Computed values

formula	space group	case	functional	remark	result
Cu5PZr	P4/mmm	on the lattice of ZrIr5P	vdW-DF3-opt2	-	mean density of states in a window of roughly ±0.2 eV centred on E_F 0.692 states/eV per atom
Au6MoZn	P4/mmm	-	AM05	doubtful: a missing or small moment may come from starting with too little spin, or none	mean density of states in a window of roughly ±0.2 eV centred on E_F 0.922 states/eV per atom; largest on-site spin moment 0.000 Bohr magnetons
PtTiGeSi	Pmn21	-	HSEsol+SOC	-	mean density of states in a window of roughly ±0.2 eV centred on E_F 0.248 states/eV per atom
MgOSc2	R3m	-	r²SCAN	-	mean density of states in a window of roughly ±0.2 eV centred on E_F 0.733 states/eV per atom; mean carrier speed at the Fermi energy 2.863 10⁵ m/s; isotropically averaged Drude plasma energy 3.604 eV; unscreened plasma energy in the basal plane 4.095 eV; intraband plasma energy for polarisation parallel to the c axis 2.332 eV; bulk resistivity × MFP, directional mean 13.09 10⁻¹⁶ Ω m²
TiTaRuAl3	Amm2	-	vdW-DF3-opt1	-	mean density of states in a window of roughly ±0.2 eV centred on E_F 0.644 states/eV per atom
InPd3	Pm-3m	-0.75% biaxial strain in the (111) plane	OFR2	-	mean density of states in a window of roughly ±0.2 eV centred on E_F 0.798 states/eV per atom; mean carrier speed at the Fermi energy 3.594 10⁵ m/s; energy relative to the unstrained structure 1.600 meV per atom; avg. in-plane stress (+ = tension) -2.202 GPa
Ti4CuAl3	P4/mmm	-	HSE	-	mean density of states in a window of roughly ±0.2 eV centred on E_F 0.511 states/eV per atom
FeNbPdPt	I-4m2	-	LDA (VWN)	-	mean density of states in a window of roughly ±0.2 eV centred on E_F 1.178 states/eV per atom; mean carrier speed at the Fermi energy 2.297 10⁵ m/s; spin polarisation of the electronic states near the Fermi level -68.32 %; largest on-site spin moment 2.122 Bohr magnetons
Ti3Si	I4/mmm	on the lattice of Ti3Ge	WC	-	mean density of states in a window of roughly ±0.2 eV centred on E_F 0.950 states/eV per atom; mean carrier speed at the Fermi energy 2.515 10⁵ m/s
AlMgSc2	Fm-3m	-	OFR2	-	mean density of states in a window of roughly ±0.2 eV centred on E_F 0.621 states/eV per atom; mean carrier speed at the Fermi energy 3.488 10⁵ m/s
PdTa	Pmma	-	HSE	-	mean density of states in a window of roughly ±0.2 eV centred on E_F 0.742 states/eV per atom; mean carrier speed at the Fermi energy 4.412 10⁵ m/s
HfMoS3Te	P3m1	+1.6% biaxial strain in the (0001) plane, other dimensions held	HSEsol	-	mean density of states in a window of roughly ±0.2 eV centred on E_F 0.239 states/eV per atom